At the HSE06 level, orthorhombic Cu4AgIn3Co2 (Amm2) shows a near-Fermi-level density of states (DOS, window half-width ≈ 0.4 eV) of 0.247 states/eV per atom, a spin polarization near the Fermi level of -10.60 % and a maximum local spin moment of 1.927 Bohr magnetons.
According to PBEsol, a neutral Mg vacancy (next to 4 Mg, 8 Rh and 2 Si) in Mg2Rh3Si (Cmmm) (36-atom cell) has a near-Fermi-level density of states (DOS, window half-width ≈ 0.4 eV) of 0.326 states/eV per atom.
According to r²SCAN, monoclinic NiPt2Mg8 (C2/m) has a near-Fermi-level density of states (DOS, window half-width ≈ 0.4 eV) of 0.367 states/eV per atom.
At the HSE12s level, Mg substituting for Al in γ-TiAl (P4/mmm) (6.25% Mg) shows a near-Fermi-level density of states (DOS, window half-width ≈ 0.4 eV) of 0.621 states/eV per atom.
According to LDA+SOC, rhombohedral Pb2FeLiO6 (R3) has a near-Fermi-level density of states (DOS, window half-width ≈ 0.4 eV) of 0.325 states/eV per atom, a maximum local spin moment of 1.253 Bohr magnetons and a largest absolute orbital contribution to an atom's magnetic moment of 0.010 Bohr magnetons.
According to SCAN, the Re_W defect (next to 1 V and 7 W) in trigonal W7V2 (P-3m1) (sublattice concentration 1/28) has a near-Fermi-level density of states (DOS, window half-width ≈ 0.4 eV) of 0.410 states/eV per atom.
At the MGGAC level, tetragonal AuMoTi2 (P4/mmm) shows a near-Fermi-level density of states (DOS, window half-width ≈ 0.4 eV) of 0.809 states/eV per atom.
According to PBEsol, La3ZnO (Imma) has a near-Fermi-level density of states (DOS, window half-width ≈ 0.4 eV) of 0.742 states/eV per atom.
At the PBEsol level, the Hg_Tl defect in trigonal TlPdLa (P31m) (sublattice concentration 1/9) shows a near-Fermi-level density of states (DOS, window half-width ≈ 0.4 eV) of 0.655 states/eV per atom.
According to r2SCAN+D3(BJ), the Sb_S defect (site 2 of 4) in hexagonal MoWTa2S8 (P-6m2) (3.12% Sb doping) has a near-Fermi-level density of states (DOS, window half-width ≈ 0.4 eV) of 0.419 states/eV per atom.
At the r2SCAN+rVV10 level, the Va_Cr^{×} defect (site 3 of 3) in tetragonal Cr3WNb4N4 (P4mm) (supercell of 48 atoms) shows a near-Fermi-level density of states (DOS, window half-width ≈ 0.4 eV) of 0.372 states/eV per atom.
Experimentally, FePt3 (Pm-3m) has an ordered moment of 3.3 μB (for Fe). Experimentally, FePt3 (chemically disordered, Fm-3m) has a magnetic anisotropy constant of 0.006 MJ/m³ (film, uniaxial Ku, disordered by ion irradiation). According to GAM, L12 FePt3 (Pm-3m) has a near-Fermi-level density of states (DOS, window half-width ≈ 0.4 eV) of 1.007 states/eV per atom, a spin polarization near the Fermi level of -48.31 %, a maximum local spin moment of 3.431 Bohr magnetons, a MCA energy (positive for easy-axis anisotropy) of 0.000 meV/atom, a magnetocrystalline anisotropy constant K (K > 0 for an easy axis) of 0.000 MJ/m³ and an orbital magnetic moment of the most magnetic element of 0.088 Bohr magnetons.